First-principles data

Ir_1 on Cu(111) / DFT-PBEsol (remark: the same calculation in r2SCAN+rVV10 missed its lab check on metal adatoms) / ΔE_ads from the free atom (negative = exothermic): -4.897 eV